- isolated slab with 3 metal-atom layers built from bulk P42/nmc ZrO2 in the (100) orientation, Miller indices referred to a 3.6 × 3.6 × 5.2 Å cell, clean surface: LDA on r²SCAN+rVV10 geometries (remark: not checked against measurements) parent bulk phase energy with the monoclinic (P21/c) bulk set to zero 54.7 meV per cation
- the gas-phase reaction BiH2(NiPr2) → BiH2 + NiPr2: ωB97M-V//PBE0-D3(BJ) (remark: not checked against measurements) bond dissociation enthalpy at 298 K 151.7 kJ mol⁻¹, Gibbs free energy change of the reaction at 298 K and 1 bar 99 kJ mol⁻¹, Gibbs free energy change of the reaction at 500 K and 1 bar 63 kJ mol⁻¹, Gibbs free energy change of the reaction at 700 K and 1 bar 28 kJ mol⁻¹
- a shorted capacitor of polar (Pca21) Hf0.5Zr0.5O2 (001) between RuAl(110) electrodes, 8 cation planes thick, ordered alloy, CsCl-type RuAl strained to fit the film, abrupt single-domain model, polarization counted from cubic fluorite, polarized from bottom to top, with one O moved from the film's outermost layer into the electrode at the bottom interface, one per 79 Å², neutral cell, planes counted from the interface that the polarization points away from: r²SCAN+rVV10 (remark: not checked against measurements) layer-resolved density of states at EF for cation layer 1 0.065 per eV per cation, layer-resolved density of states at EF for cation layer 2 0.0031 per eV per cation, layer-resolved density of states at EF for cation layer 3 0.00021 per eV per cation, layer-resolved density of states at EF for cation layer 4 2.1e-05 per eV per cation, layer-resolved density of states at EF for cation layer 5 4e-05 per eV per cation, layer-resolved density of states at EF for cation layer 6 0.00045 per eV per cation
- In-Ga-Zn oxide (amorphous, 1:3:6 metal atomic ratio), O atom (of a hydroxyl; neighbours Zn at 1.97 Å (which has 4 O), In at 2.14 Å (5 O); H at 0.970 Å; 0.97 Å from the defect) at interstitial H (charge +1; as a hydroxyl; nearest metals Zn at 2.5 Å, Zn at 2.5 Å, In at 2.7 Å, Ga at 2.9 Å and Zn at 3.0 Å), broadening width 1 eV, energies corrected to reproduce the experimental peak in ZnO: r²SCAN with a full core hole (remark: such values missed their lab check; a learned potential made the glass; the structure isn't a minimum in HSE06) O K-edge absorption onset at a cross section of 0.25 Mb 533.17 eV, O K-edge XAS centroid (528–548 eV) 539.03 eV, O K-edge XAS peak position (1st of 2 peaks) 535.7 eV, photon energy of O K-edge absorption peak 2 of 2 538.1 eV
- individual Ta adatom on the TiN(111) slab whose next-layer N sites are saturated with adsorbed NH, reactive adsorption included: RPBE (remark: the same calculation in r2SCAN+rVV10 missed its lab check; it reacts with the surface, and a lower structure may well be missing; an idealized termination) single-atom adsorption strength relative to the gas-phase atom (higher = more strongly bound) 7.55 eV
- [Ni(C2H8N2)2(H2O)2]²⁺ complex in water, octahedral, triplet, ligand bound by 4 amine N; ligand, in any protonation state: ethylenediamine: ωB97M-V/SMD//B3LYP-D4 with no outer waters energy of the highest occupied molecular orbital -9.133 eV, LUMO eigenvalue (state may have diffuse character) 0.650 eV, ΔE_solv (continuum model) -791.3 kJ mol⁻¹, magnitude of the dipole moment with the center of mass as origin 3.81 D
- trisilylamine adsorbed on bare α-Al2O3(0001), adsorbed without dissociation, 0.73/nm²: HSE06-D3//r²SCAN+rVV10 (remark: not checked against measurements; at best metastable, as a reacted form is lower in r2SCAN+rVV10) adsorption energy E_ads (negative = exothermic) -2.33 eV
- near-interface Sn_Zn plus H in an a-Al2O3/a-InGaZn4O7 stack, z = 6.8 Å into amorphous InGaZn4O7, with z = 0 at interface 1: HISS (remark: one site in one model; shallow levels aren't counted) stable charge state at the VBM of amorphous InGaZn4O7 3 e, q(EF = E_CBM), a-InGaZn4O7 1 e
- a-SiO2 with a surface OH coverage of 4.1 per nm², reaction OH* + HexSH → C6H13S* + H2O (HexSH = hexanethiol), 10 Pa gas pressure, 1.45 nm² cell: transition-state theory on rev-vdW-DF2//r²SCAN+rVV10 (remark: this method missed its lab check on sticking probabilities; one patch of a glass that a learned potential made; the slab has a lower form) log10(r_net / s⁻¹) per site at 150 °C, competing reactions neglected -8.5, log10(r_net / s⁻¹) per site at 250 °C, competing reactions neglected -7.2, log10(r_net / s⁻¹) per site at 350 °C, competing reactions neglected -6.3, log10(r_net / s⁻¹) per site at 450 °C, competing reactions neglected -5.6
- Ru monomer on a monolayer of Co strained pseudomorphically to Cu(111): RPBE (remark: not checked against measurements; the added element's arrangement is assumed) adatom migration barrier for hopping in the most favorable direction 0.061 eV
- Mo(110)/a-SiO2/Mo(110) stack with 1.8 additional O atoms per nm², interface number 1: HSE06 hybrid DFT (remark: one small model of the interface; this method failed its lab check on electron barriers) hole Schottky barrier height at the metal/oxide interface 4.43 eV
- Ti(C6H6)2* dissociation to Ti(C6H6)* + C6H6* on Si-terminated TiSi2 (C54) (111): rev-vdW-DF2 (remark: the saddle is mainly another motion than the bond's breaking) d(Ti–C) at the transition state for the bond being cleaved 2.35 angstrom, abs(ν_imag) at the TS, rigid slab 127 1/cm, Bader charge on the adsorbate in the transition state (net) 0.64 e, ZPE difference between transition state and initial state -0.02 eV
- [In(C7H3NO4)(H2O)4]⁺ dissolved in water, pentagonal bipyramidal, singlet, ligand bound by 2 carboxyl O and 1 ring N; ligand, in any protonation state: dipicolinate: ωB97M-V/SMD//B3LYP-D4 with no outer waters Wiberg bond order between indium and the coordinated ring nitrogen 0.33, ligand carboxyl O–In Wiberg bond order 0.31, lowest In–H2O bond order (Wiberg) 0.27, highest Wiberg bond index (WBI) between In and a coordinated water molecule 0.30
- hydrogenated a-C containing 36 atom % H (C96H54 supercell), one CH4 molecule, in the limiting constriction of one cell, whose centre lies 1.8 Å from the nearest atom of the undistorted network, shortest contact 1.66 Å for H···H: rev-vdW-DF2 on r²SCAN+rVV10 geometries (remark: not checked against measurements; the glass is a bond-switching model; a lower path may be missing) Ea for permeation (highest transition state on the easiest route through the glass vs. the free gas) 2.00 eV, diffusion barrier (highest point on the lowest-barrier path through the glass, relative to the lowest-energy site) 2.27 eV
- hydrogen interstitial (H_i) in low-density amorphous InGaZnO4, density 4.75 g/cc, electron chemical potential at the CBM, ½H2 as the reservoir: HISS (remark: a learned potential made the glass; the activation energy is too high, to judge by measurements) σ over samples of min E_f + Em (long-range), charge +1 0.10 eV
- elemental tantalum (#229), pure shear stress on the (110) plane in the [1-11] direction: r2SCAN meta-GGA (remark: the structure may change to another form before the highest stress) lowest Christoffel eigenvalue ρv² over all propagation directions at 21% shear strain 6.9 GPa